Simulation summary

According to r²SCAN, the N-for-O substitution in amorphous In-Ga oxide with 3 In to every 1 Ga (charge +1, as N bonded to an O, with O bonded to In at 2.27 Å, In at 2.35 Å, and N bonded to Ga at 1.90 Å, In at 2.17 Å, In at 2.27 Å) (remark: a learned potential made the glass) has a O-N bond length of 1.501 Å, a highest harmonic wavenumber of the defect's atoms, with the host held of 801 cm-1, a Bader charge of that O of -0.84 e and a Bader charge of that N of -0.90 e.
According to r²SCAN, the N-for-O substitution in amorphous In-Ga oxide with 1 In to every 2 Ga (charge +1, as N bonded to an O, with O bonded to Ga at 1.88 Å, and N bonded to Ga at 1.90 Å, In at 2.21 Å, In at 2.22 Å) (remark: a learned potential made the glass; the holes would rather be in the valence band) has a O-N bond length of 1.509 Å, a highest harmonic wavenumber of the defect's atoms, with the host held of 793 cm-1, a Bader charge of that O of -0.87 e and a Bader charge of that N of -0.88 e.
At the r²SCAN level, amorphous InGaZnO<sub>4</sub> with one O atom replaced by N (charge +1, as N bonded to an O, with O bonded to Ga at 1.86 Å, Zn at 2.34 Å, and N bonded to Ga at 1.92 Å, Zn at 2.02 Å, Zn at 2.03 Å) (remark: a learned potential made the glass) shows a O-N bond length of 1.515 Å, a highest harmonic wavenumber of the defect's atoms, with the host held of 810 cm-1, a Bader charge of that O of -0.89 e and a Bader charge of that N of -0.87 e.
According to r²SCAN, a-InGaZnO (In:Ga:Zn = 5:1:6) with one O atom replaced by N (charge +1, as N bonded to an O, with O bonded to Zn at 2.02 Å, In at 2.18 Å, and N bonded to Zn at 1.92 Å, Zn at 1.93 Å, Zn at 2.01 Å) (remark: a learned potential made the glass) has a O-N bond length of 1.541 Å, a highest harmonic wavenumber of the defect's atoms, with the host held of 733 cm-1, a Bader charge of that O of -0.89 e and a Bader charge of that N of -0.87 e.
At the r²SCAN level, a-InGaZnO (In:Ga:Zn = 2:3:1) with one O atom replaced by N (charge +1, as N bonded to an O, with O bonded to Ga at 1.86 Å, In at 2.32 Å, In at 2.65 Å, and N bonded to Ga at 1.88 Å, In at 2.07 Å, Zn at 2.17 Å) (remark: a learned potential made the glass) shows a O-N bond length of 1.508 Å, a highest harmonic wavenumber of the defect's atoms, with the host held of 851 cm-1, a Bader charge of that O of -0.88 e and a Bader charge of that N of -0.90 e.
At the r²SCAN level, the N-for-O substitution in amorphous Ga-Zn oxide with 1 Ga to every 2 Zn (charge +1, as N bonded to an O, with O bonded to Zn at 1.96 Å, Zn at 2.00 Å, Ga at 2.34 Å, and N bonded to Ga at 1.85 Å, Zn at 1.93 Å, Zn at 2.17 Å) (remark: a learned potential made the glass) shows a O-N bond length of 1.580 Å, a highest harmonic wavenumber of the defect's atoms, with the host held of 733 cm-1, a Bader charge of that O of -0.92 e and a Bader charge of that N of -0.92 e.
According to r²SCAN, a-InGaZnO (In:Ga:Zn = 1:1:4) with one O atom replaced by N (charge +1, as N bonded to an O, with O bonded to Ga at 1.87 Å, and N bonded to Ga at 1.85 Å, Zn at 1.92 Å, Zn at 2.00 Å) (remark: a learned potential made the glass) has a O-N bond length of 1.543 Å, a highest harmonic wavenumber of the defect's atoms, with the host held of 770 cm-1, a Bader charge of that O of -0.88 e and a Bader charge of that N of -0.93 e.
According to r²SCAN, a-InGaZnO (In:Ga:Zn = 2:2:1) with one O atom replaced by N (charge +1, as N bonded to an O, with O bonded to Ga at 1.95 Å, In at 2.12 Å, and N bonded to Ga at 1.87 Å, Zn at 2.01 Å, Ga at 2.02 Å) (remark: a learned potential made the glass) has a O-N bond length of 1.541 Å, a highest harmonic wavenumber of the defect's atoms, with the host held of 815 cm-1, a Bader charge of that O of -0.89 e and a Bader charge of that N of -0.95 e.
At the r²SCAN level, N on O's site in amorphous In-Ga oxide (In:Ga = 2:1) (charge +1, as N bonded to an O, with O bonded to In at 2.20 Å, and N bonded to Ga at 1.87 Å, Ga at 1.93 Å, In at 2.13 Å) (remark: a learned potential made the glass) shows a O-N bond length of 1.490 Å, a highest harmonic wavenumber of the defect's atoms, with the host held of 834 cm-1, a Bader charge of that O of -0.84 e and a Bader charge of that N of -0.96 e.
According to r²SCAN, N on O's site in amorphous In2O3 (charge +1, as N bonded to an O, with O bonded to In at 2.13 Å, In at 2.31 Å, and N bonded to In at 2.15 Å, In at 2.18 Å, In at 2.18 Å) (remark: a learned potential made the glass) has a O-N bond length of 1.518 Å, a highest harmonic wavenumber of the defect's atoms, with the host held of 796 cm-1, a Bader charge of that O of -0.88 e and a Bader charge of that N of -0.84 e.
According to r²SCAN, a-InGaZnO (In:Ga:Zn = 2:1:3) with one O atom replaced by N (charge +1, as N bonded to an O, with O bonded to Ga at 1.87 Å, In at 2.21 Å, and N bonded to Ga at 1.89 Å, Zn at 1.95 Å) (remark: a learned potential made the glass) has a O-N bond length of 1.541 Å, a highest harmonic wavenumber of the defect's atoms, with the host held of 752 cm-1, a Bader charge of that O of -0.93 e and a Bader charge of that N of -0.90 e.
At the r²SCAN level, the N-for-O substitution in amorphous In-Ga oxide with 1 In to every 1 Ga (charge +1, as N bonded to an O, with O bonded to Ga at 1.89 Å, Ga at 2.05 Å, and N bonded to Ga at 1.92 Å, Ga at 1.96 Å, In at 2.20 Å) (remark: a learned potential made the glass) shows a O-N bond length of 1.502 Å, a highest harmonic wavenumber of the defect's atoms, with the host held of 839 cm-1, a Bader charge of that O of -0.89 e and a Bader charge of that N of -0.93 e.
At the r²SCAN level, N on O's site in amorphous In-Zn oxide (In:Zn = 1:1) (charge +1, as N bonded to an O, with O bonded to Zn at 2.08 Å, In at 2.10 Å, and N bonded to Zn at 2.15 Å, In at 2.23 Å, In at 2.26 Å) (remark: a learned potential made the glass; the holes would rather be in the valence band) shows a O-N bond length of 1.554 Å, a highest harmonic wavenumber of the defect's atoms, with the host held of 704 cm-1, a Bader charge of that O of -0.89 e and a Bader charge of that N of -0.84 e.
According to r²SCAN, amorphous Ga<sub>2</sub>O<sub>3</sub> with one O atom replaced by N (charge +1, as N bonded to an O, with O bonded to Ga at 2.05 Å, Ga at 2.22 Å, and N bonded to Ga at 1.89 Å, Ga at 1.96 Å, Ga at 1.96 Å) (remark: a learned potential made the glass) has a O-N bond length of 1.490 Å, a highest harmonic wavenumber of the defect's atoms, with the host held of 857 cm-1, a Bader charge of that O of -0.85 e and a Bader charge of that N of -0.97 e.
At the r²SCAN level, the N-for-O substitution in amorphous Ga-Zn oxide with 5 Ga to every 1 Zn (charge +1, as N bonded to an O, with O bonded to Ga at 1.90 Å, Ga at 1.92 Å, Zn at 2.48 Å, and N bonded to Ga at 1.84 Å, Zn at 1.96 Å, Zn at 1.98 Å) (remark: a learned potential made the glass) shows a O-N bond length of 1.490 Å, a highest harmonic wavenumber of the defect's atoms, with the host held of 909 cm-1, a Bader charge of that O of -0.94 e and a Bader charge of that N of -0.89 e.
According to r²SCAN, N on O's site in amorphous In-Ga-Zn oxide (In:Ga:Zn = 2:1:1) (charge +1, as N bonded to an O, with O bonded to In at 2.02 Å, Zn at 2.15 Å, and N bonded to Zn at 1.94 Å, Zn at 1.98 Å, In at 2.18 Å) (remark: a learned potential made the glass; the holes would rather be in the valence band) has a O-N bond length of 1.519 Å, a highest harmonic wavenumber of the defect's atoms, with the host held of 790 cm-1, a Bader charge of that O of -0.85 e and a Bader charge of that N of -0.89 e.